First-principles data

Formula, Space group, Method, Maximum local magnetic moment [μB], J_s [T], Energy change from FM to the most stable non-FM ordering [meV per magnetic atom]
monoclinic FeVF6, No. 14, r2SCAN+U, 4.08, 0.00, -58